TiNbO₄ (Cm, no. 8), neutral Nb-site vacancy (site 2 of 3), relative to the pure elements, supercell of 36 atoms by PBEsol -> formation energy 2.44 eV
RuCu₂O₅ (C2/m, no. 12), neutral antisite Cu on the Ru sublattice, relative to the pure elements, supercell of 32 atoms by PBEsol -> formation energy 3.33 eV
Mg₃NiIn₃Ge₂ (P31m, no. 157), neutral In-site vacancy, relative to the pure elements, supercell of 27 atoms by r2SCAN+rVV10 (remark: doubtful: it includes the strain energy of another functional's geometry) -> formation energy 1.17 eV
La₂Ni₄AuSb₃ (P4̄m2, no. 115), neutral Ni-site vacancy (site 1 of 3), relative to the pure elements, supercell of 30 atoms by r2SCAN+rVV10 (remark: doubtful: it includes the strain energy of another functional's geometry) -> formation energy 0.23 eV
MgGa5 (C2/m), neutral Mg vacancy, 36-atom cell, Mg-rich by HSE06 (remark: doubtful: it includes the strain energy of another functional's geometry) -> formation energy 0.54 eV
SrHfP₂ (R3m, no. 160), neutral interstitial Li, relative to the pure elements, supercell of 28 atoms by r²SCAN -> formation energy -0.44 eV
Zr6TiBi2 (P31m), neutral Bi vacancy, 27-atom cell, from the pure elements by SCAN (remark: doubtful: it includes the strain energy of another functional's geometry) -> formation energy 3.58 eV
ordered TiPtGe₀.₆Si₀.₄ (Imm2, no. 44), neutral Pt-site vacancy (site 2 of 3), relative to the pure elements, supercell of 30 atoms by HSE06 (remark: doubtful: it includes the strain energy of another functional's geometry) -> formation energy 4.05 eV
La₂AuAl₆Ge₄ (R3̄m, no. 166), neutral Au-site vacancy, relative to the pure elements, supercell of 52 atoms by PBEsol -> formation energy 2.95 eV
In2GaAl3Sb6 (P-4m2), neutral Sb vacancy (site 1 of 3), 24-atom cell, from the pure elements by HSE06 (remark: doubtful: it includes the strain energy of another functional's geometry) -> formation energy 3.08 eV
TiMoSiC₃ (P3m1, no. 156), neutral Ti-site vacancy (site 2 of 2), relative to the pure elements, supercell of 48 atoms by r2SCAN+SOC (remark: doubtful: it includes the strain energy of another functional's geometry) -> formation energy 5.37 eV
ordered GaSe₀.₇₅S₀.₂₅ (Pmn2₁, no. 31), neutral S-site vacancy, relative to the pure elements, supercell of 32 atoms by PBEsol+D3 (remark: doubtful: it includes the strain energy of another functional's geometry) -> formation energy 3.32 eV
Fr₂MoCl₆ (Fm3̄m, no. 225), neutral Fr-site vacancy, relative to the pure elements, supercell of 36 atoms by r2SCAN+D3(BJ) (remark: doubtful: the cells may differ in a second way, such as a distortion that only some of them made, so their differences needn't come from the stated change) -> formation energy 4.50 eV
Nb₆WAl (Pm3̄, no. 200), neutral antisite Al on the W sublattice, relative to the pure elements, supercell of 32 atoms by r²SCAN -> formation energy -1.13 eV
Ba₅Rh₂Au (Fmmm, no. 69), neutral Rh-site vacancy (site 2 of 2), relative to the pure elements, supercell of 32 atoms by LDA (remark: doubtful: it includes the strain energy of another functional's geometry) -> formation energy 0.65 eV
Sc₆PtBi₂ (P31m, no. 157), neutral antisite Pt on the Bi sublattice, relative to the pure elements, supercell of 27 atoms by PBEsol -> formation energy -0.36 eV
MgY₃Pd₂CuAl₂ (Amm2, no. 38), neutral antisite Mg on the Al sublattice, relative to the pure elements, supercell of 36 atoms by HSE06 (remark: doubtful: it includes the strain energy of another functional's geometry) -> formation energy 0.73 eV
PdTl2F5 (P4/mmm), neutral F interstitial, 32-atom cell, from the pure elements by PBEsol (remark: doubtful) -> formation energy -1.92 eV
La₂Y₃LuO₉ (P3m1, no. 156), neutral La-site vacancy (site 1 of 2), relative to the pure elements, supercell of 45 atoms by r²SCAN -> formation energy 13.65 eV
La₂VIr₄Si₃ (P4̄m2, no. 115), neutral Ir interstitial, relative to the pure elements, supercell of 30 atoms by HSE06 (remark: doubtful: it includes the strain energy of another functional's geometry) -> formation energy 2.55 eV
Mg₂NbIr (F4̄3m, no. 216), neutral antisite Mg on the Nb sublattice, relative to the pure elements, supercell of 64 atoms by r²SCAN -> formation energy 0.80 eV
Ge3Si2C (P3m1), neutral Si-on-Ge antisite (next to 1 C), 54-atom cell, from the pure elements by HSE06 (remark: doubtful: it includes the strain energy of another functional's geometry) -> formation energy -0.47 eV
Au₄GeSb₃ (Pm3̄m, no. 221), neutral antisite Sb on the Ge sublattice, relative to the pure elements, supercell of 32 atoms by PET-MAD-S 1.6 (machine-learned potential) -> formation energy -0.58 eV
Mg₅CuZn₄ (P4/mmm, no. 123), neutral interstitial O, relative to the pure elements, supercell of 40 atoms by r²SCAN -> formation energy -3.32 eV